Calculated properties

Compound; Symmetry; Case; Method; Remark; Result
K3Cu3As2; R-3m, rhombohedral; -; r2SCAN meta-GGA; -; "vibrational free energy (50 K) 22 meV/atom; vibrational free energy (100 K) 15 meV/atom; vibrational free energy (200 K) -11 meV/atom; vibrational free energy (298 K) -49 meV/atom; vibrational free energy (600 K) -210 meV/atom; vibrational free energy (1000 K) -483 meV/atom"
Hg4BeSe5; I-4, tetragonal; -; r2SCAN+rVV10; without LO-TO splitting; highest zone-center phonon frequency 450 cm-1
Pr3Si2O7Cl3; P21; at 300 K; r2SCAN meta-GGA; -; "frequency below which heat is carried in 100 nm grains (50%) 47 cm-1; frequency below which heat is carried in 100 nm grains (90%) 225 cm-1"
Bi3InTa4O16; P1; holes; r2SCAN + SOC; -; "Seebeck coefficient at 600 K (doping 1e+18 per cm³) 715 μV/K; Seebeck coefficient at 600 K (doping 1e+19 per cm³) 516 μV/K; Seebeck coefficient at 600 K (doping 1e+20 per cm³) 318 μV/K; Seebeck coefficient at 600 K (doping 1e+21 per cm³) 116 μV/K"
Ba2MnZn2As2O2; I4/mmm, tetragonal; -; r2SCAN meta-GGA; -; "mean linear thermal expansion (100 K) 11.5 ppm/K; mean linear thermal expansion (200 K) 15.0 ppm/K; mean linear thermal expansion (300 K) 15.8 ppm/K; mean linear thermal expansion (400 K) 16.2 ppm/K; mean linear thermal expansion (500 K) 16.3 ppm/K; mean linear thermal expansion (700 K) 16.4 ppm/K"
Ba6Te5Se; C2/m, monoclinic; electrons; r2SCAN + SOC; -; "highest power factor over relaxation time (300 K) 10 ×10¹⁰ W/(m K² s); highest power factor over relaxation time (600 K) 26 ×10¹⁰ W/(m K² s); highest power factor over relaxation time (900 K) 44 ×10¹⁰ W/(m K² s)"
Ca5P3H; P6_3/mcm, hexagonal; -; r2SCAN meta-GGA; -; "energy above hull 0.0 meV/atom; cohesive energy 3.81 eV/atom; density 2.53 g/cm³"
SrMgAsF; P4/nmm, tetragonal; -; r2SCAN meta-GGA; -; "rms displacement at 298 K (F, c) 0.109 Å; rms displacement at 298 K (F, perpendicular to c) 0.105 Å"